DFT results

According to optB88-vdW, hexagonal antiperovskite SbBa₃N in P6₃/mmc, #194 has a formation enthalpy of -1.2 eV/atom.